1T-VS₂ (P-3m1), Te(V), 1 out of 9 | r2SCAN+D3(BJ) | electronic density of states near the Fermi level (within about 0.4 eV): 0.345 states/eV per atom | DOS spin polarization near EF: 58.75 % | total spin moment per cell: 8.164 μ_B | maximum atom-resolved spin moment: 1.588 μ_B
HfWRuC (P-6m2), Wᵢ[0], calculated in a cell of 32 atoms | DFT-r2SCAN | electronic density of states near the Fermi level (within about 0.4 eV): 0.511 states/eV per atom
ZrNi₄In (F-43m) | DFT-PBEsol | electronic density of states near the Fermi level (within about 0.4 eV): 0.832 states/eV per atom
D022 TaAl₃ (I4/mmm), Ti(Al) (site 1 of 2), dopant: Ti, 3.7% | HSE12s | electronic density of states near the Fermi level (within about 0.4 eV): 0.170 states/eV per atom